DFT results

| crystal | space group | method | result |
|---|---|---|---|
| SrBeSi5 | Cmc21, #36 | DFT (r2SCAN) | rigidity modulus 60 GPa; modulus of elasticity 144 GPa |
| BaGdO | P4/nmm | DFT (r2SCAN) | calculated density 4.93 g/cm³; atomization energy per atom 4.97 eV/atom; electronic density of states at the Fermi level N(EF) 0.51 per eV per atom |
| CuNi4Se5 | Pnma, #62 | r2SCAN+rVV10 | atomic volume 16.5 Å³ per atom |
| K3Ca2Ni4Fe2O16 | P-3m1, #164 | DFT (r2SCAN) | atomic volume 13.3 Å³ per atom |
| Nb3MoN4 | P-6m2, #187 | DFT (r2SCAN) | B0 342 GPa |
| CaScTe2 | P63/mmc, #194 | r2SCAN+rVV10 | atomic volume 28.4 Å³ per atom |
| Tl4TiO4 | P42/n, #86 | DFT (r2SCAN) | atomic volume 22.3 Å³ per atom |
| Ba2CaIrO6 | Fm-3m | DFT (r2SCAN) | calculated density 6.83 g/cm³; E_hull (compound itself excluded from the hull) -97 meV atom⁻¹; atomization energy per atom 5.41 eV/atom |
| LaCo4Al | Cmmm, #65 | DFT (r2SCAN) | r2SCAN saturation magnetization μ_0M_s 0.00 T |
| BaGe2NbN5 | P21/c, #14 | r2SCAN+rVV10 | atomic volume 14.9 Å³ per atom |
| Sr2IrO5 | P21/c, #14 | hybrid DFT (HSE06) | total magnetic moment per atom 0.00 Bohr magnetons per atom |
| LaFeSiH | P4/mmm, #123 | DFT (r2SCAN) | atomic volume 16.6 Å³ per atom |
| Ti2GeO5 | Imma, #74 | r2SCAN+U | atomic volume 11.9 Å³ per atom |
| Fe5Si | P63/mmc | DFT (r2SCAN) | site magnetic moment (max.) 3.05 μ_B; magnetization 2.03 T; absolute DOS spin polarization at EF 1 %; energy by which FM order is favored over the best competing order 163.4 meV per magnetic atom |
| Ni3Pt2Cu3 | R-3m, #166 | DFT (r2SCAN) | formation energy from the elements -0.09 eV/atom |
| Pd2SnRuTe6 | P2/m, #10 | r2SCAN+rVV10 | calculated density 8.09 g/cm³; E_hull (compound itself excluded from the hull) 38 meV atom⁻¹; atomization energy per atom 3.75 eV/atom; electronic density of states at the Fermi level N(EF) 0.33 per eV per atom |